Simulation summary

(100)-oriented La4CaN4 surface [#87], film thickness 8.2 Å by HSE06 -> work function 1.9 eV
(101)-oriented Co2CsS2 surface [#139], film thickness 7.1 Å by BLYP (remark: doubtful) -> work function 3.4 eV
Al2Y4La, (11-20)-oriented film, about 8 Å thick, orientation given in the ordered crystal's axes, with cadmium in place of the outermost aluminum by r²SCAN -> work function 3.3 eV
(10-10)-oriented CrAg2O2 surface [#164], film thickness 5.0 Å by MS-B86bl -> work function 4.5 eV
CuNi, (001)-oriented film, t ≈ 12 Å, outermost Cu atoms replaced with Ru by PBEsol -> work function 5.0 eV
(010)-oriented NiScGe surface [#62], film thickness 8.1 Å by PBEsol -> work function 4.0 eV
(110)-oriented Cu2NiMo surface [#99], film thickness 3.7 Å by r²SCAN -> work function 4.5 eV
(110)-oriented NiYLa2 surface [#99], film thickness 9.8 Å by HSE06 -> work function 2.8 eV
WNi2Cu [P4/mmm], (110) surface, 3.8 Å film by MS0 -> work function 4.7 eV
(100)-oriented Y2BaO2 surface [#139], film thickness 7.9 Å by v2-sregTM -> work function 2.5 eV
Hf2TiSe4Te2, sheet by MS-PBEl -> work function 4.9 eV
(100)-oriented VWO4 surface [#113], film thickness 9.4 Å by LDA -> work function 5.5 eV
SnZrTe4, two-dimensional crystal by HSE12s (remark: doubtful: this k-mesh is coarse for a metal) -> work function 5.5 eV
(11-20)-oriented Ni3Pt3Co surface [#160], film thickness 5.3 Å by r²SCAN -> work function 4.8 eV
V2TaNb2C5 [C2/m], (110) surface, 11.6 Å film by rev-vdW-DF2 -> work function 4.5 eV
(11-20)-oriented Y3C2 surface [#166], film thickness 5.4 Å by HSE06 -> work function 2.9 eV
(010)-oriented AgW7 surface [#65], film thickness 8.9 Å by vdW-DF3-opt1 -> work function 4.9 eV
(110)-oriented Co3Ti2Y surface [#123], film thickness 8.4 Å by HSE06 -> work function 3.8 eV
(101)-oriented NiNb4As surface [#124], film thickness 7.8 Å by mTASK -> work function 3.4 eV
(11-20)-oriented La2SbSe surface [#166], film thickness 6.6 Å by vdW-DF-cx -> work function 3.0 eV
(0001)-oriented Bi3Se3O surface [#176], film thickness 15.1 Å by GAM -> work function 3.4 eV
(001)-oriented Au3Yb surface [#59], film thickness 15.6 Å by HSE06 (remark: doubtful) -> work function 3.3 eV
α-arsenic, two-dimensional crystal, 4 monolayers by LDA -> work function 4.7 eV [lab value: As (R-3m): work function 3.75 eV (polycrystal, not well substantiated, photoelectric)]
Sn2Sc6O, (0001)-oriented film, about 10 Å thick, orientation given in the ordered crystal's axes, with yttrium in place of the outermost scandium by r²SCAN -> work function 3.4 eV
Pt3AgCu8 [C2/m], (001) surface, 12.8 Å film by vdW-DF2 (remark: doubtful: the cells may differ in a second way, such as a distortion that only some of them made, so their differences needn't come from the stated change) -> work function 5.2 eV
(101)-oriented In2Ti4Hf2C surface [#139], film thickness 14.7 Å by PBEsol -> work function 4.3 eV
FeCoNi3 [I4mm], (100) surface, 4.9 Å film by r²SCAN -> work function 4.4 eV
(100)-oriented USiSe surface [#139], film thickness 7.7 Å by r²SCAN -> work function 4.2 eV
(001)-oriented YGe surface [#141], film thickness 10.6 Å by MVS -> work function 2.3 eV
(001)-oriented GaAuBa surface [#198], film thickness 10.4 Å by r2SCAN+SOC -> work function 2.8 eV
In2GaN3 [P-3m1], (10-10) surface, 8.3 Å film by r²SCAN -> work function 5.2 eV
(110)-oriented Pd4WV surface [#123], film thickness 7.7 Å by r²SCAN -> work function 4.6 eV